Within LDA, TiTaSiGe (No. 47) (remark: doubtful: it includes the strain energy of another functional's geometry) is found to have a formation energy of -0.38 eV/atom.

CsCl-type rubidium chloride (+1.2% uniaxial deformation along [110]) was studied in GGA-PBEsol, where its elastic strain energy equals 0.274 meV per atom and its uniaxial stress σ (positive in tension) equals 0.295 GPa.